First-principles data

β-Ga₂O₃, Si_Ga–V_Ga complex, charge -1, spin 1/2, on the Ga site with 4 O at a mean 1.84 Å and the Ga site with 4 O at a mean 1.84 Å, about Cs symmetry, nucleus: O with 3 Ga at 1.84 to 1.95 Å, 2.47 Å from the atom with the most spin
functional: PBEsol on HSE06 geometries
remark: this charge is never the stable one
isotropic ¹⁷O hyperfine coupling a: -2.84 MHz
axial ¹⁷O hyperfine coupling b (A∥ = a + 2b): -10.0 MHz
quadrupole coupling eQVzz/h of ¹⁷O: 5.44 MHz
net spin on the atom (in its Voronoi cell): 0.059 electrons

surface reaction SiHCl₃_ads → SiHCl₂_ads + Cl_ads on CoSi₂(110), Co/Si termination
functional: rev-vdW-DF2
remark: not checked against measurements
reaction energy (each species adsorbed separately): -0.89 eV

CH₃CH₂CH₂CH adsorbed on the Si-terminated HfSi(210) surface (b < c < a)
functional: r2SCAN+rVV10//rev-vdW-DF2
remark: the same calculation in rev-vdW-DF2 missed its lab check
formation energy (against CH4(g) and H2(g)): 2.34 eV

monoclinic ZrO₂(1̄11) hydroxylated to 4.5 bridged OH groups/nm², surface Zr atom (bonded to 7 O and H, and to Si of the adsorbate; 1.2 Å below the adsorbate-free surface's top heavy atom) beside reacted SiH2I2 (split into SiH2 (on O and Zr), I (on Zr) and I (with no bond to the surface)), θ = 0.75 nm⁻²
functional: r2SCAN ΔSCF on r2SCAN+rVV10 geometries
remark: its lab check passed, but had no case like this; its calibration, in a metal, may not carry over; other products may be lower; less sure, as electrons probably drifted into a level that the hole pulls down; less sure for a transition metal in a compound
core-level Zr 3d5/2 binding energy (from the vacuum level of the adsorbate-free surface, calibrated to one measured line): 186.37 eV